First-principles data

Within HSE, a niobium atom occupying a silver lattice site in AgAlO2 (Pna21, No. 33) (1 in 8) (remark: doubtful: it includes the strain energy of another functional's geometry) is found to have a substitution energy of 0.55 eV.

Within r2SCAN+SOC, a silicon atom occupying a gallium lattice site in Ta5Ga2C3 (R-3m, No. 166) (1 in 8) is found to have a substitution energy of 0.33 eV.

Within r2SCAN-L, a strontium atom occupying an ytterbium lattice site in MgYbGa4 (P-6m2, No. 187) (1 in 6) (remark: doubtful: it includes the strain energy of another functional's geometry) is found to have a substitution energy of 0.85 eV.

Within GGA-PBEsol, a gold atom occupying a germanium lattice site in phenacite-type Ge3N4 (1 in 18) is found to have a substitution energy of 6.59 eV.

An oxygen atom occupying a sulfur lattice site (next to 6 Sr) in Sr4PbS5 (I4/mmm, No. 139) (1 in 25) was studied in GGA-PBEsol, where its substitution energy equals -0.29 eV.

Zr substituting for Ti (site 1 of 2) in HfTi2VN4 (P4mm) (1 in 8) was studied in MACE-MPA-0 (machine-learned potential), where its substitution energy equals 0.44 eV.

Cl substituting for O in ilmenite NiTiO3 (R-3) (1 in 24) was studied in r2SCAN+rVV10 (remark: not the ground state), where its substitution energy equals 3.73 eV.

Ba substituting for Y in YGaAl6N8 (P-42m) (1 in 4) was studied in DFT-LDA (remark: doubtful: it includes the strain energy of another functional's geometry), where its substitution energy equals 5.37 eV.